With r2SCAN + transition-state theory, we obtain for oxygen vacancy in amorphous In–Ga–O (In:Ga = 2:1) (180-atom sample no. 6) (remark: a learned potential made the glass; not checked against measurements; corrected for the glass's own relaxation) a common logarithm of the defect's diffusion coefficient in cm² s⁻¹, charge state +2, 100 °C of -24.2, a common logarithm of the defect's diffusion coefficient in cm² s⁻¹, charge state +2, 200 °C of -19.3, a common logarithm of the defect's diffusion coefficient in cm² s⁻¹, charge state +2, 300 °C of -16.1 and a common logarithm of the defect's diffusion coefficient in cm² s⁻¹, charge state +2, 400 °C of -13.8.